NiPd2V in P4/mmm, same cell size and shape as VPd2Au by HSE (remark: without LO-TO splitting) => highest Γ-point phonon frequency 220 cm⁻¹
V2MoRh in Fm-3m by r²SCAN => V/N 14 Å³ per atom
cubic BAs in F-43m, +0.8% uniaxial strain along [110] by PBEsol on HSE06 bands + SOC => directionally averaged electron mobility at 300 K 1811 cm² V⁻¹ s⁻¹, μn (∥ stress, 300 K) 2669 cm² V⁻¹ s⁻¹, mean electron mobility transverse to the applied stress at 300 K 1382 cm² V⁻¹ s⁻¹, p-type carrier mobility at 300 K (orientational average) 3084 cm² V⁻¹ s⁻¹, hole mobility along the stress direction at 300 K 2347 cm² V⁻¹ s⁻¹, μp (⊥ stress, avg., 300 K) 3452 cm² V⁻¹ s⁻¹
Sn2GeSi2 in R-3m, +1.6% biaxial strain in the (0001) plane by HSE (remark: doubtful) => calculated minimum direct band gap 0.419 eV
Zn3CdSeTe2S in Pm by LDA => V/N 25 Å³ per atom
AgPt2Ir in Pmmm by optB88-vdW (remark: without LO-TO splitting) => highest Γ-point phonon frequency 182 cm⁻¹
SbNO in Cc by GW (G0W0@r2SCAN) => calculated minimum direct band gap 3.454 eV
PbSnBa2O6 in C2/m, uniaxially strained by +2% along [100] by DD-r2SCANH => calculated minimum direct band gap 1.781 eV
Mg2Ge2PBi2As in C2 by MACE-MPA-0+D3(BJ) (machine-learned potential) (remark: doubtful: it relaxed to a cell whose proportions differ from the given one's by over 8%) => V/N 27 Å³ per atom
Pt2HfSe6 in R-3 by HSE06+D3(BJ) => enthalpy of formation -0.7 eV atom⁻¹
Ta8Co3Si in P422 by HSE => V/N 15 Å³ per atom
Al2GaNP2 in P3m1, under biaxial strain of +0.5% in the (0001) plane by GGA-PBEsol => lowest zone-center optical phonon frequency (negative if imaginary) 80.45 cm⁻¹
NiSiO3 in R-3 by HSEsol (remark: without LO-TO splitting) => highest Γ-point phonon frequency 814 cm⁻¹
CuHf2B2 in Cmmm by GGA-PBEsol => enthalpy of formation -0.7 eV atom⁻¹
CuBa2S3 in Immm by GGA-PBEsol => incompressibility 52 GPa
Al2B3N4P in Imm2 by GGA-PBEsol => S-wave velocity of the polycrystalline material 7.281 km/s, Debye temperature (elastic) 1162 K
CoIrRuNb in Pmmm by r2SCAN+rVV10 => electronic DOS in a window of about ±0.2 eV centered on the Fermi energy 0.769 states/eV per atom, average band velocity magnitude at EF 4.303 10⁵ m/s
Nb2CSb MAX phase by OFR2 => electronic DOS in a window of about ±0.2 eV centered on the Fermi energy 0.536 states/eV per atom
Ti4MoAl3 in P4/mmm by BEEF-vdW => V/N 16 Å³ per atom
AlB2-type ScB2, under biaxial strain of -1.6% in the (0001) plane by HSE => lowest zone-center optical phonon frequency (negative if imaginary) 434.5 cm⁻¹
B1 BaO by HSE => lattice constant a 5.531 Å, calculated density 6.018 g cm⁻³, average nearest-neighbor distance ⟨dNN⟩ 2.766 Å, mean Ba–neighbor distance (6 nearest neighbors) 2.766 Å [experiment: a = 5.523 Å (face-centred cubic), density 6.09 g/cm³ (halite, calculated from molar volume)]
ZnMoNb2 in P4/mmm, uniaxially strained by -1.5% along [110] by BEEF-vdW => V/N 17 Å³ per atom
Hg7S2Te5 in R3m by GGA-PBEsol => enthalpy of formation -0.1 eV atom⁻¹
Cu2Sc2Sr3O5Se2 in I4/mmm by r²SCAN => lowest zone-center optical phonon frequency (negative if imaginary) 19.46 cm⁻¹, average high-frequency dielectric constant 5.386, zero-frequency electronic refractive index (directional average) 2.321, optical anisotropy Δn (ne − no) -0.126